Computed values

According to r²SCAN, Y4Al4O11 (P1) has an electrons' distance to the next band at their edge of 0.63 eV, a hole mass in the lightest direction of 0.66 mₑ, a hole mass in the heaviest direction of 48.1 mₑ and a distance from the holes' edge to the other spin's of 0.00 eV.

According to r2SCAN+rVV10, TlGa2(BO3)3 (Cc, #9) has an electrons' distance to the next band at their edge of 1.60 eV, a holes' least distance to the next band, among the states near their edge of 0.07 eV, a hole mass in the lightest direction of 1.66 mₑ, a hole mass in the heaviest direction of 13.81 mₑ, a distance from the holes' edge to the other spin's of 0.00 eV and a holes' distance to the next band at their edge of 0.23 eV.

At the r²SCAN level, MgBeS2 (I-42d, #122) shows an electrons' distance to the next band at their edge of 1.13 eV, a holes' least distance to the next band, among the states near their edge of 0.01 eV, a hole mass in the lightest direction of 1.00 mₑ, a hole mass in the heaviest direction of 1.14 mₑ, a distance from the holes' edge to the other spin's of 0.00 eV and a holes' distance to the next band at their edge of 0.07 eV.

According to r2SCAN+rVV10, Zn3(BO3)2 (Pnnm, #58) has an electrons' distance to the next band at their edge of 1.60 eV, a holes' least distance to the next band, among the states near their edge of 0.48 eV, a hole mass in the lightest direction of 0.74 mₑ, a hole mass in the heaviest direction of 4.33 mₑ, a distance from the holes' edge to the other spin's of 0.00 eV and a holes' distance to the next band at their edge of 0.68 eV.

At the r2SCAN+rVV10 level, NaBaBi(BO3)2 (P-1) shows an electrons' distance to the next band at their edge of 0.62 eV, a holes' least distance to the next band, among the states near their edge of 0.01 eV, a hole mass in the lightest direction of 4.60 mₑ, a hole mass in the heaviest direction of 18.22 mₑ, a distance from the holes' edge to the other spin's of 0.00 eV and a holes' distance to the next band at their edge of 0.09 eV.

According to r2SCAN+rVV10, Cs5AuI4 (C2/m) has an electrons' distance to the next band at their edge of 0.42 eV, a holes' least distance to the next band, among the states near their edge of 0.54 eV, a hole mass in the lightest direction of 2.11 mₑ, a hole mass in the heaviest direction of 15.75 mₑ, a distance from the holes' edge to the other spin's of 0.00 eV and a holes' distance to the next band at their edge of 0.70 eV.

At the r²SCAN level, wurtz-kesterite Ag2ZnSiS4 shows an electrons' distance to the next band at their edge of 1.11 eV, a holes' least distance to the next band, among the states near their edge of 0.19 eV, a hole mass in the lightest direction of 0.93 mₑ, a hole mass in the heaviest direction of 1.64 mₑ, a distance from the holes' edge to the other spin's of 0.00 eV and a holes' distance to the next band at their edge of 0.31 eV.

According to r2SCAN+rVV10, AlGeAsO6 (Pc) has an electrons' distance to the next band at their edge of 1.56 eV, a holes' least distance to the next band, among the states near their edge of 0.11 eV, a hole mass in the lightest direction of 1.15 mₑ, a hole mass in the heaviest direction of 15.42 mₑ, a distance from the holes' edge to the other spin's of 0.00 eV and a holes' distance to the next band at their edge of 0.23 eV.

According to r²SCAN, CuBe2AlS4 (Pmn21, #31) has an electrons' distance to the next band at their edge of 0.10 eV, a holes' least distance to the next band, among the states near their edge of 0.05 eV, a hole mass in the lightest direction of 0.73 mₑ, a hole mass in the heaviest direction of 9.89 mₑ, a distance from the holes' edge to the other spin's of 0.00 eV and a holes' distance to the next band at their edge of 0.10 eV.

At the r²SCAN level, BeAl2SiN4 (Pmn21) shows an electrons' distance to the next band at their edge of 0.55 eV, a holes' least distance to the next band, among the states near their edge of 0.01 eV, a hole mass in the lightest direction of 0.53 mₑ, a hole mass in the heaviest direction of 3.34 mₑ, a distance from the holes' edge to the other spin's of 0.00 eV and a holes' distance to the next band at their edge of 0.10 eV.

According to r²SCAN, CuMgBeAlS4 (Pc, #7) has an electrons' distance to the next band at their edge of 0.50 eV, a holes' least distance to the next band, among the states near their edge of 0.00 eV, a hole mass in the lightest direction of 2.32 mₑ, a hole mass in the heaviest direction of 5.84 mₑ, a distance from the holes' edge to the other spin's of 0.00 eV and a holes' distance to the next band at their edge of 0.03 eV.

At the r2SCAN+rVV10 level, Tl(SO4)F (C2/c, #15) shows an electrons' distance to the next band at their edge of 1.60 eV, a holes' least distance to the next band, among the states near their edge of 0.09 eV, a hole mass in the lightest direction of 1.95 mₑ, a hole mass in the heaviest direction of 9.35 mₑ, a distance from the holes' edge to the other spin's of 0.00 eV and a holes' distance to the next band at their edge of 0.16 eV.